| crystal | space group | system | observed | method | remark | surface energy per unit area [J m⁻²] |
|---|---|---|---|---|---|---|
| Ga2AlP2Sb (11-20) surface | P3m1, no. 156 | 6.1 Å thin film | - | PET-MAD-S 1.6 (machine-learned potential) | - | 0.73 |
| zinc-blende GaAs (110) surface | - | 8.1 Å thin film | surface energy = 0.86 J/m² (zinc-blende, (110) face) | SevenNet-l3i5 (machine-learned potential) | - | 0.55 |
| chalcopyrite AgGaS2 (110) surface | I-42d, no. 122 | 8.2 Å thin film | - | PBE+D3(BJ) | doubtful: it includes the strain energy of another functional's geometry | 0.57 |
| delta′-NbN | P63/mmc | (10-10) surface, 7.7 Å film | - | DFT (PBE) | - | 2.20 |
| Bi2O2Se (101) surface | I4/mmm, no. 139 | 3.7 Å thin film | - | PET-MAD-S 1.6+D3(BJ) (machine-learned potential) | - | 0.57 |
| NiAs-type MnSb (10-10) surface | P6_3/mmc, no. 194 | 10.6 Å thin film | - | PET-OMat-S (machine-learned potential) | - | 0.78 |
| NiW (110) surface | P4/mmm, no. 123 | 11.2 Å thin film | - | DFT (PBE) | doubtful: it includes the strain energy of another functional's geometry | 2.71 |
| high-temperature LaBO3 (010) surface | - | 5.1 Å thin film | - | MACE-MPA-0 (machine-learned potential) | - | 1.08 |
| Si2COS (010) surface | Cc, no. 9 | 12.3 Å thin film | - | SevenNet-l3i5 (machine-learned potential) | - | 1.08 |
| GaSb (100) surface | I-4m2, no. 119 | 16.3 Å thin film | - | DFT (r2SCAN) | - | 0.41 |
| LiAlS2 (11-20) surface | R3m, no. 160 | 7.6 Å thin film | - | PBE+D3(BJ) | doubtful: it includes the strain energy of another functional's geometry | 0.55 |
| YSc5N6 (100) surface | C2/m, no. 12 | 14.3 Å thin film | - | DFT (PBE) | doubtful: it includes the strain energy of another functional's geometry | 2.94 |
| ordered In0.6Ga0.4P (100) surface | I-4m2, no. 119 | 8.2 Å thin film | - | PBE+D3 | doubtful: it includes the strain energy of another functional's geometry | 0.78 |
| InAl5 (010) surface | C2/m, no. 12 | 4.5 Å thin film | - | DFT (LDA) | doubtful: it includes the strain energy of another functional's geometry | 1.07 |
| BGaAlP3 (010) surface | Imm2, no. 44 | 5.4 Å thin film | - | DFT (PBEsol) | - | 1.07 |
| C54 TiSi2 (010) surface | - | 6.2 Å thin film | - | SevenNet-0 (machine-learned potential) | - | 1.50 |